Formula & Symmetry & Case & Theory & Result \\
\hline
SrAu4Sb & F-43m & 197Au Mössbauer spectrum & r²SCAN & quadrupole splitting (QS) at the Au site -2.64 mm/s; V$_{zz}$ at the Au nucleus -24.9 ×10²¹ V/m²; η of the EFG at Au 0.00 \\
ZnGeP$_{0.214}$As$_{1.786}$ & I$\bar{4}$2d, tetragonal & disordered solid solution & HSE06 & computed band-gap bowing 0.14 eV \\